Simulation summary

| formula | symmetry | case | theory | largest ratio of power factor to scattering time at 600 K with a thermopower of at least 100 μV/K in magnitude [×10¹⁰ W/(m K² s)] |
|---|---|---|---|---|
| GeSb2Se4 | R-3m | negative charge carriers (e⁻) | HSE06 + spin-orbit coupling | 34 |